r2SCAN meta-GGA run on Ba2Ga2O5 in Pbca finished: κ_ph(300 K) parallel to b from the Peierls–Boltzmann equation at the r²SCAN level = 1.27 W/(m·K), c-axis lattice thermal conductivity at 300 K from the Boltzmann transport equation with r2SCAN = 1.71 W/(m·K), phonon MFP at 50% of cumulative κ_L at 300 K from the Boltzmann transport equation with r2SCAN = 26.0 nm, mean κ_lat at 300 K with no phonon–isotope scattering (r2SCAN phonon BTE) = 1.71 W/(m·K), four-phonon (4ph) share of scattering among the phonons responsible for heat transport at 300 K from the Peierls–Boltzmann equation in r2SCAN = 10.9 %